Simulation summary

HSE06 (partly with r²SCAN force constants) + T-matrix and Boltzmann transport predicts that Ca on In's site in ZnInGaO4 in R3m (ordered model, charge -1, no free-carrier scattering, averaged over directions) (remark: the same calculation in r2SCAN missed its lab check on dopants that give free carriers; the defect's scattering is probably a little low; the real, disordered material conducts heat much less well) has a κ_lat(300 K) at a defect concentration of 1×10¹⁷ cm⁻³ of 25.4 W/(m K), a κL at 300 K with 1 × 10¹⁸ defects/cm³ of 25.4 W/(m K), a κ_lat(300 K) at a defect concentration of 1×10¹⁹ cm⁻³ of 25.2 W/(m K), a κph (T = 300 K, N_def = 1 × 10²⁰ cm⁻³) of 23.6 W/(m K) and a lattice thermal conductivity (LTC) with 1 × 10^21 defects/cm^3 at T = 300 K of 16.8 W/(m K).